First-principles data

compound, symmetry, case, functional, remark, result
Al2CoCu, No. 139, "ε_[110] = +2%, uniaxial", AM05, -, mean density of states in a window of roughly ±0.2 eV centred on E_F 0.486 states/eV per atom
Ag4Lu, No. 87, -, DFT-PBEsol, -, mean density of states in a window of roughly ±0.2 eV centred on E_F 0.310 states/eV per atom; polycrystalline shear modulus in the Voigt-Reuss-Hill approximation 38.07 GPa; E_Hill 102.1 GPa; elastic stiffness coefficient c11 142.0 GPa; elastic stiffness coefficient c12 83.29 GPa; elastic stiffness coefficient c13 95.32 GPa
ScRh4Al3, Pmmm, on the lattice of ScRh4Ga3, MS-PBEl, -, mean density of states in a window of roughly ±0.2 eV centred on E_F 0.278 states/eV per atom
Nb2Se4Te2V, No. 156, -, DFT (LDA), -, mean density of states in a window of roughly ±0.2 eV centred on E_F 0.931 states/eV per atom; spin polarization near the Fermi level 3.39 %; highest spin moment of any atom 0.699 μ_B
CoCu, No. 166, under an applied pressure of 10 GPa, DFT (r2SCAN), -, mean density of states in a window of roughly ±0.2 eV centred on E_F 0.528 states/eV per atom; average Fermi velocity 5.323 10⁵ m/s; spin polarization near the Fermi level -49.44 %; highest spin moment of any atom 1.829 μ_B
AlMn3, No. 194, -, hybrid DFT (HSE06), not the ground state, mean density of states in a window of roughly ±0.2 eV centred on E_F 0.321 states/eV per atom; spin polarization near the Fermi level -46.14 %; highest spin moment of any atom 3.301 μ_B
ordered CaAl1.5Ga2.5, No. 3, -, DFT (LDA), -, mean density of states in a window of roughly ±0.2 eV centred on E_F 0.216 states/eV per atom
FeMn6W, No. 38, -, BEEF-vdW, doubtful, mean density of states in a window of roughly ±0.2 eV centred on E_F 1.273 states/eV per atom; spin polarization near the Fermi level -5.78 %; highest spin moment of any atom 2.064 μ_B
ordered Zr1.5Ti1.5Pb, No. 187, -, DFT (r2SCAN), -, mean density of states in a window of roughly ±0.2 eV centred on E_F 0.989 states/eV per atom
Co6SbSi, No. 123, "ε_[001] = -2.25%, uniaxial", MVS, -, mean density of states in a window of roughly ±0.2 eV centred on E_F 1.359 states/eV per atom; spin polarization near the Fermi level -64.35 %; highest spin moment of any atom 1.719 μ_B
hafnium triselenide, No. 11, (001)-plane biaxial strain: -3%, DFT (LDA), -, "mean density of states in a window of roughly ±0.2 eV centred on E_F 0.272 states/eV per atom; strain energy 20.25 meV per atom; average in-plane normal stress (+ tensile, − compressive) -4.851 GPa"
Ti2BiSb3, Fmm2, +0.5% biaxial strain in the (001) plane, DFT (r2SCAN), -, "mean density of states in a window of roughly ±0.2 eV centred on E_F 0.307 states/eV per atom; strain energy 0.510 meV per atom; average in-plane normal stress (+ tensile, − compressive) 0.851 GPa"
Ni2TiZn3, No. 123, -, DFT (r2SCAN), -, mean density of states in a window of roughly ±0.2 eV centred on E_F 0.672 states/eV per atom
Fe2Ni2PdPt, No. 123, -, SCAN, -, mean density of states in a window of roughly ±0.2 eV centred on E_F 0.905 states/eV per atom; spin polarization near the Fermi level -63.98 %; highest spin moment of any atom 3.128 μ_B
Ag4Co, No. 72, "+1.5% strain along the [100] axis, no transverse cell relaxation", hybrid DFT (HSE06), -, mean density of states in a window of roughly ±0.2 eV centred on E_F 0.263 states/eV per atom; spin polarization near the Fermi level -6.22 %; highest spin moment of any atom 2.184 μ_B
Cd2Fe3Ga, No. 123, -, hybrid DFT (HSE06), -, mean density of states in a window of roughly ±0.2 eV centred on E_F 0.338 states/eV per atom; spin polarization near the Fermi level -44.07 %; highest spin moment of any atom 3.165 μ_B